Compound  Symmetry  Method  Result
H$_2$SO$_5$  Pbca  r2SCAN+rVV10  mean Bader basin volume (H) 1.4 Å³; mean Bader basin volume (S) 3.9 Å³; mean Bader basin volume (O) 15.0 Å³
Ho5NiSb2  Pnma  r2SCAN+rVV10  mean Bader basin volume (Ho) 19.8 Å³; mean Bader basin volume (Ni) 29.0 Å³; mean Bader basin volume (Sb) 37.9 Å³
C14H10N2O2  P-1  r2SCAN+rVV10  mean Bader basin volume (C) 9.4 Å³; mean Bader basin volume (H) 6.8 Å³; mean Bader basin volume (O) 15.5 Å³; mean Bader basin volume (N) 17.1 Å³
Zr2Ni6Cu  C2/m  DFT-r2SCAN  mean Bader basin volume (Zr) 13.1 Å³; mean Bader basin volume (Ni) 12.8 Å³; mean Bader basin volume (Cu) 11.9 Å³
Am$_6$ZnSi$_2$S$_{14}$  P3  DFT-r2SCAN  mean Bader basin volume (Zn) 11.1 Å³; mean Bader basin volume (Am) 19.8 Å³; mean Bader basin volume (Si) 5.3 Å³; mean Bader basin volume (S) 25.7 Å³
RuRhSrO$_6$  P312  DFT-r2SCAN  mean Bader basin volume (Sr) 17.8 Å³; mean Bader basin volume (Rh) 10.6 Å³; mean Bader basin volume (Ru) 9.7 Å³; mean Bader basin volume (O) 14.2 Å³
BaGa2Sb2  Pnma  r2SCAN+rVV10  mean Bader basin volume (Ba) 28.0 Å³; mean Bader basin volume (Ga) 20.4 Å³; mean Bader basin volume (Sb) 38.3 Å³
Pd$_2$Rh$_4$Zr$_2$B  I4/mmm  DFT-r2SCAN  mean Bader basin volume (Zr) 12.6 Å³; mean Bader basin volume (Rh) 16.9 Å³; mean Bader basin volume (Pd) 16.4 Å³; mean Bader basin volume (B) 5.7 Å³
ZrCrCuS$_4$  Imma  DFT-r2SCAN  mean Bader basin volume (Cu) 13.9 Å³; mean Bader basin volume (Cr) 9.9 Å³; mean Bader basin volume (Zr) 12.2 Å³; mean Bader basin volume (S) 24.0 Å³
Pt$_3$TiMg$_2$  P4/mmm  DFT-r2SCAN  mean Bader basin volume (Mg) 5.2 Å³; mean Bader basin volume (Ti) 9.4 Å³; mean Bader basin volume (Pt) 24.4 Å³
Ga$_6$Mg$_2$Sr  Immm  DFT-r2SCAN  mean Bader basin volume (Sr) 19.9 Å³; mean Bader basin volume (Mg) 6.6 Å³; mean Bader basin volume (Ga) 25.8 Å³
Ce$_3$CmV$_4$O$_{16}$  C222  r2SCAN+U  mean Bader basin volume (Ce) 17.0 Å³; mean Bader basin volume (Cm) 16.6 Å³; mean Bader basin volume (V) 7.5 Å³; mean Bader basin volume (O) 15.9 Å³
InAsO$_3$  R3m  DFT-r2SCAN  mean Bader basin volume (In) 12.8 Å³; mean Bader basin volume (As) 18.0 Å³; mean Bader basin volume (O) 15.4 Å³
MgPdAgGa  F-43m  DFT-r2SCAN  mean Bader basin volume (Mg) 5.5 Å³; mean Bader basin volume (Pd) 22.0 Å³; mean Bader basin volume (Ag) 20.3 Å³; mean Bader basin volume (Ga) 15.5 Å³
Co$_7$Hf$_2$  Fmmm  DFT-r2SCAN  mean Bader basin volume (Hf) 12.9 Å³; mean Bader basin volume (Co) 12.8 Å³
NpI$_2$Cl$_5$  P$\bar{1}$  r2SCAN+rVV10  mean Bader basin volume (Np) 18.4 Å³; mean Bader basin volume (I) 39.8 Å³; mean Bader basin volume (Cl) 32.2 Å³